DFT results

Crystal	Symmetry	Case	Method	Remark	Calculated VBM–CBM gap [eV]	expt.
Ga3BN4	No. 215	-	B3LYP	-	4.13	-
MnFe3	No. 221	-	GW (G₀W₀@PBEsol)	doubtful	0.00	-
AlBNP	No. 26	-	DFT-HSE06	-	1.65	-
ordered Hg0.75Zn0.25S0.75Se0.25	No. 156	constrained to the Cd3ZnS3Se lattice	M06-SX	-	0.69	-
ordered In0.5Ga0.25Al0.25As	No. 82	-	DFT-r2SCAN	-	0.88	-
Li3Hg2In3Te8	No. 81	-	DFT-HSE06	-	1.59	-
Pd4Au	No. 71	biaxially strained by +1% in the (010) plane	DFT-HSE06	-	0.00	-
ZnS	No. 186	-	DFT (LDA)	-	1.93	ZnS (zinc blende, F-43m): band gap = 3.68 eV (direct, bulk)
HfFePt2	P4/mmm	-	DFT-HSE06	-	0.00	-
Pt3SSe3Te2	No. 156	-	DFT (LDA)	doubtful: it relaxed to a cell whose proportions differ from the given one's by over 8%	0.00	-
ScBiSb2Se2Te4	No. 6	biaxially strained by +1.5% in the (010) plane	HSE06+D3(BJ)	-	1.02	-
Zn3InGaO6	R3m	-	HSEsol	-	2.70	Zn3InGaO6 (amorphous): optical gap = 2.95 eV (298 K, nominal target composition, film Zn content differs, Tauc plot)
HgZn3Te4	Amm2	-	DD-RSH-CAM	-	1.60	-
ordered BaS0.5Te0.5	No. 160	-	DFT-HSE06	-	2.45	-
Sc2MnNiAu8	No. 139	-	DFT-HSE06	-	0.00	-
Mg4ClF7	No. 6	-	DFT-HSE06	-	5.89	-